First-principles data

Task: estimate the PBEsol on HSE06 geometries result for a vacancy of In next to a vacancy of P in zinc-blende InP (space group F-43m) (charge +1, spin 1/2, about Cs symmetry, nucleus: P with 3 In at 2.51 to 2.53 Å, 3.98 Å from the atom with the most spin, mean of 2 alike) (remark: the isotropic part lacks core polarization; in a test radical the isotropic part was over 25% off the all-electron value).
Answer: isotropic ³¹P hyperfine coupling a 69.7 MHz and axial ³¹P hyperfine coupling b (A∥ = a + 2b) 12.5 MHz

Q: What does r²SCAN+rVV10 give for the ligand transfer O* + CF4 → O-CF3* + F*, which hands F to a top Mo atom (originally bonded to 6 O) on bare α-MoO3(010) (1.29 nm² cell) (remark: the slab may be too thin)?
A: The length of the new F-Mo bond in the product is 1.88 Å and the length of the new C-O bond in the product is 1.36 Å.

Task: estimate the r²SCAN+rVV10 result for a bilayer of α-In2Se3 (fourfold side up) on α-In2Se3 (fourfold side down) midway between AbBcA BaCcB and AbBcA CbAaC stacking (under a vertical pressure of 2 GPa, sites lettered from the bottom, anions in capitals) (remark: not checked against measurements; a layer's own planes slip at some shifts, so it may keep its form only by symmetry).
Answer: energy (enthalpy) relative to AbBcA BaCcB stacking 45.07 meV per unit cell and interlayer spacing between the facing atomic planes 2.901 Å

Q: What does rev-vdW-DF2 give for an ordered monolayer of the thiol C4H10S (R-SH → RS* + H*, R = butyl, H* on a surface anion) on bare rutile SnO2(110) (2.33 molecules per nm², 1 per cell) (remark: not checked against measurements; sensitive to the slab's thickness)?
A: The reaction energy per molecule (from the uncoated surface and the gas, negative if favourable) is -2.26 eV and the reaction energy per area (from the uncoated surface and the gas, negative if favourable) is -5.3 eV/nm².